DFT results

Within r²SCAN+D3(BJ)-ATM, HfMgO<sub>5</sub>Si (No. 15) (remark: doubtful: it includes the strain energy of another functional's geometry) is found to have an energy of formation of -3.28 eV/atom.
yttrium vanadium germanide (YV<sub>2</sub>Ge<sub>2</sub>) (No. 139) was studied in rSCAN, where its energy of formation equals -0.63 eV/atom.
Within RPA@r²SCAN, tantalum nickel phosphide (TaNiP) (No. 187) is found to have an energy of formation of -0.66 eV/atom.
the Y-Zn-Cu compound YZn<sub>3</sub>Cu<sub>2</sub> (No. 65) was studied in r²SCAN+rVV10, where its energy of formation equals -0.30 eV/atom.